DFT results

We ran r2SCAN+rVV10 on the neutral point defect V_Te in Cu₂ZrTe₃ in C2/m (site 4i at 0.42 0 0.64, Te-rich) and found that its formation enthalpy is 2.85 eV.
When the neutral point defect V_Nb in Ba₂InNbO₆ in Fm3̄m (Nb-rich) is calculated with r2SCAN, the formation enthalpy is 16.37 eV.
We ran r2SCAN on a neutral In vacancy in BaIrIn4 in Pmma (site 2f at 0.25 0.5 0.06, In-rich) and found that its formation enthalpy is 1.36 eV.
We ran r2SCAN on the neutral point defect V_Sr in SrZnPF in P4/nmm (Sr-rich) and found that its formation enthalpy is 5.49 eV.
We ran r2SCAN on the neutral point defect V_Bi in SrBi₆O₄(PO₄)₄ in P1̄ (site 2i at 0.19 0.7 0.67, Bi-rich) and found that its formation enthalpy is 6.64 eV.
We ran r2SCAN on the neutral point defect V_Ba in Ba₅ScTi₄O₁₅ in Cm (site 2a at 0 0 0, Ba-rich) and found that its formation enthalpy is 9.22 eV.
When the neutral point defect V_Ni in La₃Ni₂O₇ in Cmcm (Ni-rich) is calculated with r2SCAN+U, the formation enthalpy is 2.79 eV.
We ran r2SCAN on the neutral point defect V_Ga in ordered In₁.₇₅Ga₀.₂₅O₃ in C2/c (Ga-rich) and found that its formation enthalpy is 9.62 eV.
We ran r2SCAN on the neutral point defect V_S in SnNbS₂ in P6₃/mmc (S-rich) and found that its formation enthalpy is 3.52 eV.
We ran r2SCAN on the neutral point defect V_Ni in LaNiSi₂ in Cmcm (Ni-rich) and found that its formation enthalpy is 2.03 eV.
When the neutral point defect V_F in Ba₂Ni₇F₁₈ in P1̄ (site 2i at 0.32 0.51 0.47, F-rich) is calculated with r2SCAN+U, the formation enthalpy is 5.27 eV.
We ran r2SCAN on a neutral Sn vacancy in Y3Sn4 in Cmcm (site 4a at 0 0 0, Sn-rich) and found that its formation enthalpy is 1.17 eV.
We ran r2SCAN on a neutral Al vacancy in Ti6PdAl3 in P21/m (site 2e at 0.6 0.25 0.74, Al-rich) and found that its formation enthalpy is 2.66 eV.
We ran r2SCAN+rVV10 on a neutral Se vacancy in AgMg2InSe4 in I-42m (Se-rich) and found that its formation enthalpy is 2.94 eV.
We ran r2SCAN on a neutral Si vacancy in Heusler Co2MnSi in Fm-3m (Si-rich) (remark: ends as Co on Si's site beside a vacancy of Co) and found that its formation enthalpy is 3.43 eV.
When the neutral point defect V_Ir in LaIr₂Si₂ in P4/nmm (site 2c at 0.25 0.25 0.63, Ir-rich) is calculated with r2SCAN, the formation enthalpy is 2.32 eV.